DFT results

crystal, method, energy difference ΔE with respect to the starting configuration [eV]
"Si: silicon with 1 As and 1 B added, and 1 Si removed, in charge state +1, structure 96c257", DFT-r2SCAN, -0.30